Within r²SCAN, a cobalt-for-gallium substitution in GaAs (charge state -1, 3 unpaired electrons) is found to have a Co–As interatomic distance (4 closest As neighbours) of 2.38 Å and a longitudinal force constant Φ_L(Co–As) for the 4 As atoms nearest to Co of 5.7 eV/Å².